Hf(MeCp)2Me(OMe) adsorbed on bare RuO2(110), coverage 0.85 per nm², intact by r2SCAN+rVV10 (remark: partly dissociated, with a bond stretched by over 18%; the slab's magnetism is unchecked; the slab's magnetism is probably much exaggerated; at best metastable, as a reacted form is lower in r2SCAN+rVV10; a bond of the surface opens) → length of the shortest adsorbate-to-surface O-Ru bond 2.20 Å, length of the shortest adsorbate-to-surface Hf-O bond 2.15 Å, length of the shortest adsorbate-to-surface C-O bond 1.44 Å, largest Hf-C bond length change upon adsorption 0.607 Å, largest Hf-O bond length change upon adsorption 0.090 Å, largest C-O bond length change upon adsorption 0.051 Å
O2 adsorbed on Ru(0001) precovered with 2.9 tmm per nm², 1.02 nm² cell, tmm: trimethylenemethane by rev-vdW-DF2 (remark: an adsorbed state may be short-lived) → d(O_ads–Ru_surf), shortest 2.00 Å, O-O bond length of the adsorbed species 1.48 Å
SiMe3(OMe) adsorbed on bare RuAl(110), coverage 1.00 per nm², intact by rev-vdW-DF2 (remark: at best metastable, as a reacted form is lower in r2SCAN+rVV10) → length of the shortest adsorbate-to-surface O-Ru bond 2.38 Å